Calculated properties

fluorine-terminated bixbyite-type In2O3(111) with a F surface density of 3.4 nm⁻², ligand transfer F* + HCOOH → HCOO* + HF, which hands HCOO to a top In atom (originally bonded to 3 O and 3 F), 1.78 nm² slab cell by r2SCAN+rVV10 (remark: the ligand ends on another atom) -> O-In distance in the product between the atoms that were meant to bond 4.71 Å